Calculated properties

PBE predicts that rutile WO2 [P42/mnm] has a lattice parameter a of 4.992 Å, a unit-cell edge length c of 2.703 Å, a crystal density of 10.64 g/cc, a mean distance to the closest neighbouring atom of 1.981 Å and a minimum interatomic distance of 1.981 Å. When WO2 (monoclinic, P21/c) is measured, the density is 10.8 g/cm³ (298 K). PBE+D3(BJ) predicts that WMoSe3Te [No. 156] has a lattice parameter a of 3.331 Å and a unit-cell edge length c of 13.01 Å. PBE predicts that substitutional Mo on the Nb site (Mo_Nb) in Li2NbAsO6 [No. 146] (1 out of 4) (remark: doubtful) has a net spin magnetic moment per cell of 1 Bohr magnetons. PBE predicts that a neutral Ge vacancy (site 2 of 15) in Ge15Si [P3m1] (48-atom cell) (remark: doubtful) has a net spin magnetic moment per cell of 0.477 Bohr magnetons and a maximum local spin moment of 0.029 Bohr magnetons. r2SCAN+rVV10 predicts that AsSbI6 [No. 146] has a theoretical bandgap of 2.1 eV. PBEsol gives a free-standing 2D crystal of BaSr3F4I4 (remark: doubtful: the cell and its end members may not have kept one structure) a ΔE_mix vs. isostructural 2D SrFI and 2D BaFI of 8.249 meV per atom. PET-OMat-S (machine-learned potential) gives Sn2SiGe3N8 [No. 6] a volume of 14 A^3/atom. PBEsol gives the (0001) face of hexagonal Na3Bi [No. 194] (9.6 Å slab) an EA of 2.7 eV. PBEsol predicts that a (11-20) surface slab of hafnium boride HfB2 (~8 Å thick, outermost Hf replaced by Mg) has a workfunction of 4.5 eV. PBE gives the neutral Si vacancy (V_Si) (next to 1 Ge and 3 Sn) in Si4Ge3Sn [No. 156] (32-atom supercell, elemental reference states) a defect formation enthalpy ΔH_f of 0.9 eV. PBEsol+D3 gives the (110) face of chalcopyrite AgGaSe2 (8.4 Å slab) an E_vac − E_VBM of 5.7 eV. PBEsol gives a (001) surface slab of manganese selenide MnSe (~8 Å thick, outermost Mn replaced by Ni) a net magnetic moment μ of 0.6 μB per atom. PBEsol gives the (111) face of intermetallic NbCd3 [No. 221] (7.3 Å slab) a D(E) averaged from about 0.2 eV below to about 0.2 eV above E_F of 1.253 states/eV per atom. PBE gives a neutral Zn-on-In antisite in CdZnIn4O8 [F-43m] (28-atom cell) a net spin magnetic moment per cell of 0.999 Bohr magnetons and a maximum local spin moment of 0.126 Bohr magnetons. PBE+D3(BJ) gives the hafnium sulfide HfS3 [No. 11] an E_form of -1.4 eV atom⁻¹. RPBE predicts that the (001) surface of reidite (ZrSiO4) [I41/a] (8.0 Å film) has an E_vac − E_VBM of 7.3 eV.